DFT results

crystal & symmetry & case & theory & remark & result & lab value \\
\hline
Ba1 Co1 N1 & Cmcm, orthorhombic & - & r²SCAN & - & bulk modulus K 54 GPa & - \\
HgPd3Te4 & C2/m & (10-1) surface & r²SCAN+rVV10 & - & electron work function 5.02 eV & - \\
F6 O11 P4 Zr2 & C2/m, monoclinic & (201) surface & r²SCAN+rVV10 & - & surface energy γ 0.15 J m⁻² & - \\
FeF3 & Pnma & - & r²SCAN+U & - & density 4.38 g/cm3; formation energy ΔE$_{cp}$ relative to the most competing phases 126 meV per atom & FeF3 (D0_12, R-3c): density = 3.52 g/cm³ \\
Nb1 S3 V1 & P$\bar{6}$m2, hexagonal & - & r²SCAN+rVV10 & - & E$_{form}$ -1.19 eV per atom & - \\
Si1 Ti2 Zr1 & I4$_{1}$/amd, tetragonal & - & r²SCAN & - & magnetic moment per atom 0.00 μB/atom & - \\
A15 Ta$_{3}$Ge & Pm$\bar{3}$n, cubic & without spin polarization & r²SCAN & - & E$_{form}$ -0.20 eV per atom & - \\
O1 S3 V2 & P2$_{1}$/m, monoclinic & - & r²SCAN+rVV10 & - & density 3.53 g/cm3; formation energy ΔE$_{cp}$ relative to the most competing phases 84 meV per atom; crystal binding energy relative to isolated atoms 5.05 eV per atom & - \\
W4Tc & I4/m & - & revTPSS & - & mean atomic volume 15.4 Å3/atom & - \\
ordered Ta$_{0.5}$Nb$_{0.5}$O$_{2}$ & Pc, monoclinic & - & HSE & - & calculated smallest direct band-gap energy E$_{g}$,dir 1.49 eV & - \\
Fe2 O5 Ti1 & Cmc2$_{1}$, orthorhombic & - & r²SCAN+U & - & bulk modulus K 59 GPa & - \\
C1 Eu1 Ni3 Sm4 & P2$_{1}$/m, monoclinic & - & r²SCAN & 4f moments left out; the magnetic order is undecided & maximum on-site magnetic moment 6.72 μB; net magnetization 0.00 T; magnitude of the spin polarization at the Fermi level 0.00 %; energy advantage of parallel spin alignment over the best alternative arrangement -2 meV per magnetic atom & - \\